Simulation summary

HSE06 hybrid DFT run on (100) Bi1 Pt2 Y2 surface (P4/mbm), 11.8 Å film finished: computed Eg = 0.00 eV
r2SCAN meta-GGA run on Ca2 Ga4 Sn1 Zn3 (P-4m2), neutral antisite tin on the calcium sublattice (SnCa), 30-atom cell finished: mean outward relaxation of the nearest neighbours around the defect = 0.013 angstrom, maximum host-atom displacement = 0.087 angstrom